{"formula": "Si(100)-(2×1) with H-Si-Si-H surface dimers (one H per dimer atom)", "case": "reaction Si-H* + PH2(tBu) → Si-PH(tBu)* + H2 (PH2(tBu) = (tert-butyl)phosphine), 1.18 nm² cell", "xc": "r2SCAN+rVV10", "H-H separation at the saddle point (bond formed in the reaction) [Å]": 1.30, "d_TS(P–Si) of the bond formed in the reaction [Å]": 2.31, "d_TS(Si–H) of the bond cleaved in the reaction [Å]": 1.87, "d_TS(P–H) of the bond cleaved in the reaction [Å]": 1.51, "lower limit of the transition-state imaginary frequency [cm-1]": 1228}
{"formula": "otherwise bare Si(001)-2×1 with a single-atomic-layer Ge termination", "case": "reaction SiH2* → Si* + H2(g) (elimination from an adsorbed fragment; the group's H leaves with one of its own H atoms) bridging neighbouring atoms of two dimers in one row (Ge and Ge), 2.36 nm² cell", "xc": "r2SCAN+rVV10", "remark": "the reference surface relaxed to a lower form", "d(H–H) at the TS (bond formed) [Å]": 1.08, "R(Si-H) in the transition-state geometry, shorter of the two bonds broken [Å]": 1.59, "TS bond length of the longer of the two Si–H bonds that are cleaved [Å]": 1.64, "lower bound on the TS imaginary frequency [cm-1]": 1018}